First-principles data

free-standing (110) slab of cubic (Fm-3m) ZrO₂ with 5 cation layers, bare slab, symmetry preserved / HSE06 on r2SCAN+rVV10 geometries (remark: this method missed its lab check; keeps its phase only while its symmetry is held; the k-mesh can miss a band edge) / ionisation energy I from bulk Ev (mean of top and bottom faces): 6.25 eV
a free-standing (100) film of 3 cation layers cut from polar orthorhombic (Pmn21) HfO2, indexed on a 3.4 × 5.1 × 3.8 Å cell, bare / HSE06 on r2SCAN+rVV10 geometries (remark: not checked against measurements; it may have no barrier to the lower form; only metastable; the k-mesh can miss a band edge) / ionization energy averaged over both surfaces: 5.86 eV / depth of the conduction band minimum below the vacuum level, averaged over both faces: 1.96 eV / theoretical bandgap (counting any surface states): 3.9 eV
free-standing Hf₀.₅Zr₀.₅O₂ slab (parent phase: polar orthorhombic Pca21, orientation: (011), cation layers: 6), 1 O²⁻ per 75 Å² in excess on the positive surface with an equal deficit on the negative surface, 1×2 cell, Hf and Zr occupying alternate planes, polar along c / HSE06 on r2SCAN+rVV10 geometries (remark: not checked against measurements; the k-mesh can miss a band edge) / ionization potential E_vac − E_VBM at the positively polarized surface: 6.88 eV / ionization energy of the negative polar surface: 6.57 eV / electron affinity (EA) on the face with positive polarisation charge: 1.95 eV / Eea (negatively polarised face): 1.64 eV / theoretical bandgap (counting any surface states): 4.9 eV